{"formula": "Sc₄BiSb₃Te₄", "sg": "I4mm", "xc": "PET-OMat-S (machine-learned potential)", "remark": "without LO-TO splitting", "highest zone-center phonon [cm-1]": 218}
{"formula": "CoAsO₄", "sg": "C2/m", "case": "under biaxial strain of +1.2% in the (100) plane", "xc": "r2SCAN+D3(BJ)", "energy relative to the unstrained cell [meV/atom]": 4.897, "mean in-plane stress, positive in tension [GPa]": 6.250}
{"formula": "V2Al3Zn3", "sg": "C222", "xc": "HSE", "remark": "doubtful", "elastic Debye temperature [K]": 484.8}
{"formula": "InAlBSb3", "sg": "Cm", "xc": "r²SCAN", "density of states within about 0.4 eV of the Fermi level [states/eV per atom]": 0.080}
{"formula": "BaCaCd₂Ag₂", "sg": "P-3m1", "xc": "HSE", "calculated band gap [eV]": 0.00}
{"formula": "Ag₂InGaSe₄", "sg": "I-42m", "xc": "r²SCAN", "remark": "doubtful: the gap is so narrow that the bands may be inverted", "hole mass (harmonic mean over directions) [m_e]": 0.132}
{"formula": "AgIrS2", "sg": "P-3m1", "xc": "r2SCAN+D3(BJ)-ATM", "remark": "without LO-TO splitting", "highest zone-center phonon [cm-1]": 336}
{"formula": "CoAuCu", "sg": "P3m1", "case": "+3% biaxial strain in the (11-20) plane, other dimensions held", "xc": "r²SCAN", "remark": "without LO-TO splitting", "highest zone-center phonon [cm-1]": 204}
{"formula": "CuB2O4", "sg": "C2/c", "xc": "DFT-LDA", "remark": "not the ground state; doubtful: it includes the strain energy of another functional's geometry", "formation energy [eV/atom]": -2.06}
{"formula": "YAu₅", "sg": "P6/mmm", "xc": "r²SCAN", "density of states within about 0.2 eV of the Fermi level [states/eV per atom]": 0.396, "Drude plasma energy (mean over directions) [eV]": 5.464, "Drude plasma energy (in the basal plane) [eV]": 4.191, "Drude plasma energy (along c) [eV]": 7.377, "resistivity times mean free path, ρλ (mean over directions) [10⁻¹⁶ Ω m²]": 14.51, "resistivity times mean free path, ρλ (in the basal plane) [10⁻¹⁶ Ω m²]": 22.34}
{"formula": "KRhTe₂", "sg": "P-3m1", "xc": "r2SCAN+D3(BJ)-ATM", "remark": "doubtful", "mean electronic relative permittivity": 12.62, "long-wavelength refractive index (mean over directions)": 3.553}
{"formula": "Ti₃Si₅", "sg": "P-62m", "xc": "r²SCAN", "formation energy [eV/atom]": -0.42}